PBEsol predicts that NaLi$_2$Ta$_3$O$_6$ in Cm (remark: doubtful) has an effective mass of electrons of 1.19 mₑ.
optB88-vdW predicts that Li$_2$TeI$_6$ in R-3 has an effective mass of electrons of 1.04 mₑ.
mBJ predicts that Pb$_4$SSe$_2$Te in Pmm2 (remark: doubtful) has an effective mass of electrons of 0.23 mₑ.
PBEsol+D3(BJ) predicts that Cs$_3$RbAg$_2$P$_2$ in Pm has an effective mass of electrons of 0.30 mₑ.